Computed values

PBE gives the rhombohedral In2Ga2AlAs5(11-20) surface (R3m, No. 160) (6.3 Å thick) an average nearest-neighbour interatomic distance of 2.529 angstrom, a vertical distance between the film's topmost and bottommost nuclei of 4.956 angstrom and a closest atom–atom distance of 2.447 angstrom. LDA predicts that the (110) surface of cubic K3Sb (Fm-3m) (11.6 Å film) has an average nearest-neighbour interatomic distance of 3.429 angstrom and a vertical distance between the film's topmost and bottommost nuclei of 9.618 angstrom.